Calculated properties

an isolated pair of neutral Ne and Ru atoms, lowest electronic state found, head-on collision, by centre-of-mass energy / scalar-relativistic MP2 (remark: not checked against measurements) / distance of closest approach (at 1000 eV) 0.4789 Å / distance of closest approach (at 3000 eV) 0.3133 Å
an isolated pair of neutral Sr and Hg atoms, lowest electronic state found, head-on collision, by centre-of-mass energy / scalar-relativistic CCSD(T) (remark: not checked against measurements) / distance of closest approach (at 1000 eV) 0.725 Å / distance of closest approach (at 3000 eV) 0.526 Å